{"formula": "ordered GaP0.5As0.25Sb0.25", "sg": "Pm, #6", "xc": "HISS", "computed max. energy gap near EF [eV]": 1.030, "computed energy of the lowest unoccupied state relative to the highest occupied state [eV]": 1.030}
{"formula": "ordered HfTa1.5Nb0.5WSi2", "sg": "Pm, #6", "xc": "PET-OMAD-S (machine-learned potential)", "transverse elastic wave velocity in the polycrystal [km/s]": 2.623, "Debye temperature from elastic wave velocities [K]": 346.4}
{"formula": "SrBPO5", "sg": "P3_121, #152", "case": "H_i[0], 24 atoms per supercell", "xc": "MS2", "total spin moment per cell [Bohr magnetons]": 1}
{"formula": "(11-20) ordered Mg0.2Cd0.2Zn0.6Te surface", "sg": "R3m, #160", "case": "6.6 Å slab", "xc": "AM05", "valence band maximum below the vacuum level [eV]": 5.30}
{"formula": "ScAcTeO6", "sg": "P312, #149", "case": "V_O[0], 27-atom cell, chemical potentials of the pure elements", "xc": "DFT-LDA", "remark": "doubtful: it includes the strain energy of another functional's geometry", "formation enthalpy [eV]": 3.59}
{"formula": "HgZnTe2", "sg": "Pna21", "case": "(010) surface, 8.9 Å film", "xc": "r²SCAN+rVV10", "E_vac − E_CBM [eV]": 3.71}
{"formula": "MgCrP2O7", "sg": "C2", "case": "As substituting for P, 12.5% As", "xc": "B3LYP", "computed max. energy gap near EF [eV]": 4.021, "computed energy of the lowest unoccupied state relative to the highest occupied state [eV]": 4.021, "total spin moment per cell [Bohr magnetons]": 16, "largest local magnetic moment (spin contribution) [Bohr magnetons]": 3.390}
{"formula": "TiCoSi", "sg": "P31m", "case": "Y substituting for Ti, 1 in 9", "xc": "SCAN+rVV10", "mean density of states in a window of roughly ±0.4 eV centred on EF [states/eV per atom]": 0.622}
{"formula": "Pd2PtSc", "sg": "P4/mmm, #123", "case": "V_Pd[0], 32 atoms per supercell", "xc": "BEEF-vdW", "mean density of states in a window of roughly ±0.4 eV centred on EF [states/eV per atom]": 0.613}
{"formula": "Ni2Pt4Co3", "sg": "C2/m, #12", "xc": "GGA-PBEsol", "bulk modulus B [GPa]": 252}
{"formula": "(1 0 0) Ga3RhSr surface", "sg": "I4mm, #107", "case": "13.0 Å slab", "xc": "mBEEF", "mean density of states in a window of roughly ±0.2 eV centred on EF [states/eV per atom]": 0.532}
{"formula": "AuPt3", "sg": "P4/mmm, #123", "xc": "HSE", "mean density of states in a window of roughly ±0.2 eV centred on EF [states/eV per atom]": 0.869}
{"formula": "CrLaCl2F4", "sg": "I4/mmm, #139", "xc": "r²SCAN", "formation enthalpy [eV/atom]": -3.15}
{"formula": "Sr2Pd6Sn", "sg": "C2/m", "xc": "GGA-PBEsol", "volume [A^3/atom]": 19.6}
{"formula": "(11-20) Pt3Co surface", "sg": "R-3m, #166", "case": "8.2 Å slab", "xc": "SOGGA", "mean density of states in a window of roughly ±0.2 eV centred on EF [states/eV per atom]": 1.380, "near-EF spin polarization [%]": -28.43, "largest local magnetic moment (spin contribution) [Bohr magnetons]": 2.125}
{"formula": "LaGaSbBi", "sg": "P2_1, #4", "case": "P_Bi, 1-in-8 replacement", "xc": "r²SCAN", "energy of substitution [eV]": 0.04}